Computed values

formula & symmetry & functional & max. long-lived d moment (PM state) [Bohr magnetons] & largest equal-time local magnetic moment of any d shell [Bohr magnetons] \\
\hline
Pt$_{2}$FeCo & Imm2, orthorhombic & PBEsol+DMFT & 2.632 & 2.838 \\